Computed values

## hexagonal YCsO<sub>2</sub> (yttrium cesium oxide) (space group #194)
LDA+U results
lowest optical phonon at the zone centre (negative if imaginary): -78.10 cm⁻¹
mean electronic relative permittivity: 4.021
long-wavelength refractive index (mean over directions): 2.005

## trigonal Al<sub>8</sub>P<sub>4</sub>As<sub>3</sub>Sb (space group #156)
PET-MAD-S 1.6+D3(BJ) (machine-learned potential) results
lowest optical phonon at the zone centre (negative if imaginary): 35.91 cm⁻¹

## tetragonal TaRu<sub>3</sub>Ge<sub>2</sub> (tantalum ruthenium germanide) (space group #123), +1.6% uniaxial strain along [001]
HSE06 hybrid DFT results
lowest optical phonon at the zone centre (negative if imaginary): 51.00 cm⁻¹

## Hg4S2SeTe (space group C2/m)
PET-OMat-S (machine-learned potential) results
lowest optical phonon at the zone centre (negative if imaginary): -105.4 cm⁻¹

## trigonal RuMoSi<sub>4</sub>C<sub>6</sub> (space group #156)
GGA-PBEsol results
lowest optical phonon at the zone centre (negative if imaginary): 65.62 cm⁻¹

## rhombohedral Al<sub>4</sub>C<sub>3</sub> (space group #166)
r2SCAN meta-GGA results
lowest optical phonon at the zone centre (negative if imaginary): 178.0 cm⁻¹
mean lattice thermal conductivity at 300 K: 29.23 W/(m K)
lattice thermal conductivity across the c axis at 300 K: 29.70 W/(m K)
lattice thermal conductivity along the c axis at 300 K: 28.32 W/(m K)
mean lattice thermal conductivity at 300 K with a single isotope of each element: 29.29 W/(m K)

## SrN6 (space group Fddd)
PET-MAD-S 1.6 (machine-learned potential) results
lowest optical phonon at the zone centre (negative if imaginary): 49.68 cm⁻¹

## cubic Li-Ag-In compound LiAgIn<sub>2</sub> (space group #225)
WC results
lowest optical phonon at the zone centre (negative if imaginary): 100.3 cm⁻¹

## weberite-type La<sub>3</sub>TaO<sub>7</sub>, -3% uniaxial strain along [010]
GGA-PBEsol results
lowest optical phonon at the zone centre (negative if imaginary): 55.95 cm⁻¹
mean electronic relative permittivity: 4.968
long-wavelength refractive index (mean over directions): 2.229

## RuSn2 (space group I4/mcm), -1.6% biaxial strain in the (100) plane
PET-OMat-S (machine-learned potential) results
lowest optical phonon at the zone centre (negative if imaginary): 71.14 cm⁻¹

## tetragonal Mg-Ti-Cu compound MgTi<sub>2</sub>Cu<sub>3</sub> (space group #123)
r2SCAN meta-GGA results
lowest optical phonon at the zone centre (negative if imaginary): 104.1 cm⁻¹

## hexagonal Pd<sub>2</sub>Ge, -2% biaxial strain in the (0001) plane
r2SCAN meta-GGA results
lowest optical phonon at the zone centre (negative if imaginary): 57.27 cm⁻¹

## Rb4Ta3NbO12 (space group Im-3m)
r2SCAN+D3(BJ) results
lowest optical phonon at the zone centre (negative if imaginary): -165.6 cm⁻¹
mean electronic relative permittivity: 5.351
long-wavelength refractive index (mean over directions): 2.313
birefringence (extraordinary less ordinary index): 0.000

## rhombohedral CaGeF<sub>6</sub> (space group #148)
HSEsol+SOC results
lowest optical phonon at the zone centre (negative if imaginary): 51.19 cm⁻¹

## tetragonal MnGaGe (manganese gallium germanide) (space group #129), -2.4% uniaxial strain along [100], other dimensions held
GGA-PBEsol results
lowest optical phonon at the zone centre (negative if imaginary): 97.50 cm⁻¹

## MgSiO<sub>3</sub> perovskite
MACE-MPA-0 (machine-learned potential) results
lowest optical phonon at the zone centre (negative if imaginary): 146.1 cm⁻¹

## Pd2Pt2Al (space group C2/m)
HSE06 hybrid DFT results
lowest optical phonon at the zone centre (negative if imaginary): 91.34 cm⁻¹

## ZrPd (space group P4/nmm)
PBEsol+SOC results
lowest optical phonon at the zone centre (negative if imaginary): 111.0 cm⁻¹

## orthorhombic Cs<sub>2</sub>HgFBr<sub>3</sub> (space group #71)
PET-MAD-S 1.6 (machine-learned potential) results
lowest optical phonon at the zone centre (negative if imaginary): -30.57 cm⁻¹

## trigonal TlHgInCl<sub>6</sub> (thallium mercury indium chloride) (space group #149)
r2SCAN meta-GGA results
lowest optical phonon at the zone centre (negative if imaginary): 29.53 cm⁻¹

## TiRh2Pd (space group P4/mmm)
HSE06 hybrid DFT results
lowest optical phonon at the zone centre (negative if imaginary): 143.1 cm⁻¹

## trigonal SnGe<sub>7</sub>Si<sub>4</sub> (space group #156)
PET-MAD-S 1.6 (machine-learned potential) results
lowest optical phonon at the zone centre (negative if imaginary): 39.44 cm⁻¹

## trigonal In<sub>2</sub>Ga<sub>2</sub>PSb<sub>3</sub> (space group #156), -0.8% uniaxial strain along [0001]
GGA-PBEsol results
lowest optical phonon at the zone centre (negative if imaginary): 25.18 cm⁻¹

## orthorhombic Nb-Pt compound NbPt (space group #38)
HSE06 hybrid DFT results
lowest optical phonon at the zone centre (negative if imaginary): 78.66 cm⁻¹